the (011) surface of non-polar orthorhombic (Pbcn) Hf0.5Zr0.5O2, with water at a chemical potential of -1.0 eV from a free molecule's energy at 0 K, lowest termination found by r²SCAN+rVV10 (remark: not checked against measurements) => water coverage 7.9 H2O per nm²